Compound & Space group & Case & Functional & Remark & Result \\
\hline
BaMnSi & #63 & - & r2SCAN+rVV10 & - & ΔH_f -0.40 eV per atom \\
delafossite YCuO2 & #166 & Mg incorporated on the Y sublattice & r2SCAN with HSE06 band edges & further charges may be stable & 0–0 transition energy for electron capture starting from charge state 0 3.24 eV; Franck–Condon shift for electron capture at charge 0 0.58 eV; mean energy of the phonons coupled to electron capture by a center of charge 0 55 meV; lower limit on the Huang–Rhys factor for electron capture by a center of charge 0 10.6; classical activation energy for non-radiative electron capture by a centre of charge 0 3.05 eV; emission peak energy for radiative electron capture in charge state 0 2.66 eV \\